DFT results

According to rev-vdW-DF2, a 2D sheet of monoclinic Hf2 S4 Te2 Zr1 in C2/m (2L) has an ionization energy of 5.13 eV.
According to DFT-r2SCAN, a (100)-oriented slab of As1 Ba1 F1 Mg1 (thickness ≈ 11 Å, indices referred to the ordered cell, Sb substituted for the outermost As) has an ionization energy of 3.56 eV.
At the HISS level, a 2D sheet of Mo1 Se1 Te3 W1 (remark: doubtful) shows an ionization energy of 5.52 eV.
According to r2SCAN+D3(BJ)-ATM, a neutral Al-on-Ga antisite in a sheet of GaAlSe3 (60-atom cell) has an ionization energy of 6.46 eV.
At the r2SCAN+SOC level, monoclinic Br6 Li2 U1 (010) in C2/m (11.7 Å thick layer) shows an ionization energy of 5.64 eV.
According to vdW-DF2, monoclinic Cd2 Te3 Zn1 (010) in Cc (20.2 Å thick layer) has an ionization energy of 5.47 eV.
According to DFT-PBEsol, a (11-20)-oriented slab of Al1 P1 S1 Zn1 (thickness ≈ 13 Å, indices referred to the ordered cell, Sb substituted for the outermost P) has an ionization energy of 5.49 eV.
At the DFT-HSE06 level, rhombohedral Ga1 In3 P2 Sb2 (11-20) in R3m (6.5 Å thick layer) shows an ionization energy of 5.29 eV.
At the DFT-HSE06 level, orthorhombic O2 Pb1 (100) in Pnnm (12.5 Å thick layer) shows an ionization energy of 8.54 eV.
At the DFT-HSE06 level, trigonal C4 Mo2 Si1 Ti1 (11-20) in P3m1 (6.6 Å thick layer) (remark: doubtful: this k-mesh is coarse for a metal) shows an ionization energy of 4.40 eV.
According to WC, a (100) film of SrAl2Te4 (about 12 Å thick (on the ordered crystal's own axes), with Se for the outermost Te) has an ionization energy of 5.35 eV.
At the HSEsol level, a neutral tantalum-site vacancy in a sheet of Cl4 Na1 O1 Ta1 (28-atom simulation cell) shows an ionization energy of 8.40 eV.
According to DFT-PBEsol, a sheet of ZrSHCl in R3m (2 layers) (remark: doubtful) has an ionization energy of 6.70 eV.
According to DFT-r2SCAN, orthorhombic S1 Se2 Y2 (010) in Immm (11.2 Å thick layer) has an ionization energy of 5.74 eV.
According to HSEsol, orthorhombic Br1 Cl1 Pb1 (110) in Pnma (3.9 Å thick layer) has an ionization energy of 7.63 eV.
According to HISS, monoclinic Si (010) in P2$_1$/m (11.5-Å-thick slab passivated with hydrogen) has an ionization energy of 5.39 eV.
According to DFT-HSE06, half-Heusler TaCoSn (110) (8.3 Å thick layer) has an ionization energy of 4.54 eV.
According to HSEsol, elpasolite Rb$_2$NaNiF$_6$ (110) (11.8 Å thick layer) (remark: doubtful: this k-mesh is coarse for a metal) has an ionization energy of 7.74 eV.
According to DFT-PBEsol, tetragonal Cd1 Mg2 O4 Zn1 (100) in I-42m (9.4 Å thick layer) has an ionization energy of 6.10 eV.
At the DFT-r2SCAN level, a 2D sheet of monoclinic Hf3 Se10 Ti1 Zr1 in Cm (1 monolayer) shows an ionization energy of 5.74 eV.
At the DFT-r2SCAN level, tetragonal Al2 Ge1 Mg1 N4 (100) in I-42m (9.0 Å thick layer) shows an ionization energy of 6.14 eV.
According to DFT-PBEsol, tetragonal Ga1 I5 Rb4 (100) in I4 (22.5 Å thick layer) has an ionization energy of 4.94 eV.
According to HISS+SOC, rhombohedral As2 Sn2 Sr1 (11-20) in R-3m (8.4 Å thick layer) has an ionization energy of 4.17 eV.
At the r2SCAN+D3(BJ) level, a sheet of Hf3S2Se3Te in Cm (1 layer) shows an ionization energy of 5.36 eV.
At the DFT-r2SCAN level, monoclinic Ge1 Hg1 Se1 (010) in P2$_1$/m (7.9 Å thick layer) shows an ionization energy of 4.55 eV.
At the DFT-PBEsol level, monoclinic Ag2 Cd1 S3 Si1 Te1 (010) in Cm (3.9 Å thick layer) shows an ionization energy of 5.48 eV.
According to DFT-PBEsol, orthorhombic Al1 O4 V1 (110) in Cmcm (9.1 Å thick layer) has an ionization energy of 7.76 eV.
At the HISS level, hexagonal F1 Se1 Y1 (11-20) in P6$_3$/mmc (7.9 Å thick layer) shows an ionization energy of 6.46 eV.
According to DFT (LDA), tetragonal Cu1 P1 Y1 (110) in I4$_1$md (5.5 Å thick layer) has an ionization energy of 3.78 eV.
According to DFT-HSE06, the (100) surface of Rb3NiO2 in P42/mnm (6.2 Å film) has an ionization energy of 1.96 eV.
At the DFT-HSE06 level, the (10-11) surface of Hf2CN4 in P-3m1 (5.7 Å film) shows an ionization energy of 6.28 eV.
According to MGGAC, a 2D sheet of CuC$_2$NH$_2$Br has an ionization energy of 4.71 eV.